DFT results

Calculations on NbWMo4 (Cmmm) with PBEsol yield an electronic density of states near the Fermi level (within about 0.2 eV) of 0.502 states/eV per atom, an arithmetic mean of the Voigt and Reuss shear moduli of 121.3 GPa, a Hill Young's modulus E_H of 316.8 GPa, a Poisson's ratio (Voigt–Reuss–Hill average) of 0.306, a speed of sound (longitudinal, polycrystalline) of 6.100 km/s and a transverse elastic wave velocity in the polycrystal of 3.227 km/s.
Calculations on Sc5Co intermetallic (C2/m) (-1% biaxial strain parallel to (001)) with GAM yield an electronic density of states near the Fermi level (within about 0.2 eV) of 1.351 states/eV per atom.
With LDA, we obtain for Ni2Co2GeSi (P4mm) an electronic density of states near the Fermi level (within about 0.2 eV) of 1.137 states/eV per atom and a maximum local spin moment of 0.000 μB.
With optB86b-vdW, we obtain for CoIrHf3Si4 (cobalt iridium hafnium silicide) (Cm) an electronic density of states near the Fermi level (within about 0.2 eV) of 0.531 states/eV per atom.
With LAK, we obtain for IrCuAl6 intermetallic (P-6m2) an electronic density of states near the Fermi level (within about 0.2 eV) of 0.300 states/eV per atom.
With v2-sregTM, we obtain for α-MoB2 (P6/mmm) (-1% [1-100] uniaxial strain) an electronic density of states near the Fermi level (within about 0.2 eV) of 0.498 states/eV per atom and an average band velocity magnitude at E_F of 6.438 10⁵ m/s.
Calculations on LaOs2Hg2C (lanthanum osmium mercury carbide) (P4/mmm) with r²SCAN+SOC yield an electronic density of states near the Fermi level (within about 0.2 eV) of 0.563 states/eV per atom.
With LDA, we obtain for Co2Ni2Cu3 (Imm2) (at 16 GPa) an electronic density of states near the Fermi level (within about 0.2 eV) of 1.083 states/eV per atom, a spin polarisation of the electronic states near the Fermi level of -65.97 % and a maximum local spin moment of 1.455 μB.
With PBEsol, we obtain for Hf5Te4 (I4/m) (+1% biaxial strain in the (001) plane, other dimensions held) an electronic density of states near the Fermi level (within about 0.2 eV) of 0.527 states/eV per atom, a strain energy of 2.277 meV per atom and an average of the two in-plane principal stresses (tension taken as positive) of 1.757 GPa.
Calculations on LuAlSi2 (lutetium aluminum silicide) (P-3m1) with PBEsol yield an electronic density of states near the Fermi level (within about 0.2 eV) of 0.269 states/eV per atom.
With HSE06, we obtain for MgZnSiAl2 (I4mm) (+1% [110] uniaxial strain) an electronic density of states near the Fermi level (within about 0.2 eV) of 0.269 states/eV per atom.
With SCAN, we obtain for Ti2TaIr (P42/mmc) an electronic density of states near the Fermi level (within about 0.2 eV) of 0.979 states/eV per atom.
With M11-L, we obtain for Mg2Sc2Au (I4/mmm) an electronic density of states near the Fermi level (within about 0.2 eV) of 0.781 states/eV per atom.
Calculations on Hf5Se4 (hafnium selenide) (I4/m) with r²SCAN-L yield an electronic density of states near the Fermi level (within about 0.2 eV) of 0.452 states/eV per atom.
Calculations on Co3Pt2Fe3 intermetallic (R-3m) with r²SCAN+rVV10 yield an electronic density of states near the Fermi level (within about 0.2 eV) of 0.656 states/eV per atom, a spin polarisation of the electronic states near the Fermi level of -57.59 % and a maximum local spin moment of 3.176 μB.
Calculations on Rh7Al intermetallic (Fm-3m) (under biaxial strain of -2.25% in the (001) plane, other dimensions fixed) with TPSS yield an electronic density of states near the Fermi level (within about 0.2 eV) of 0.914 states/eV per atom.
With PBEsol, we obtain for Nb8Re intermetallic (I4/mmm) (pressure: 16 GPa) an electronic density of states near the Fermi level (within about 0.2 eV) of 0.978 states/eV per atom.
Calculations on Ca2FeNi3P4 (calcium iron nickel phosphide) (P-4m2) with BEEF-vdW (remark: not the ground state) yield an electronic density of states near the Fermi level (within about 0.2 eV) of 0.543 states/eV per atom, a spin polarisation of the electronic states near the Fermi level of 12.28 % and a maximum local spin moment of 1.395 μB.
With mBEEF, we obtain for ScCrC2 (P4/nmm) an electronic density of states near the Fermi level (within about 0.2 eV) of 0.472 states/eV per atom.
With TM, we obtain for MnFe3PtNi (Pmm2) (remark: doubtful) an electronic density of states near the Fermi level (within about 0.2 eV) of 0.762 states/eV per atom, a spin polarisation of the electronic states near the Fermi level of -9.21 % and a maximum local spin moment of 2.704 μB.
With PBEsol, we obtain for Al3NbMo4 intermetallic (P4/mmm) an electronic density of states near the Fermi level (within about 0.2 eV) of 0.663 states/eV per atom.
Calculations on TiNi2Ga (P4/mmm) with optB86b-vdW yield an electronic density of states near the Fermi level (within about 0.2 eV) of 0.817 states/eV per atom and an average band velocity magnitude at E_F of 2.662 10⁵ m/s.
With PBEsol, we obtain for CdSnSTe (P2/m) an electronic density of states near the Fermi level (within about 0.2 eV) of 0.197 states/eV per atom.
Calculations on Ni4In3Sn2Sb (nickel indium tin antimonide) (P3m1) (-2.4% biaxial strain parallel to (0001)) with WC yield an electronic density of states near the Fermi level (within about 0.2 eV) of 0.371 states/eV per atom.